DFT results

According to r2SCAN+rVV10, Ni2In3 (space group P-3m1) has a calculated band gap Eg of 0.00 eV.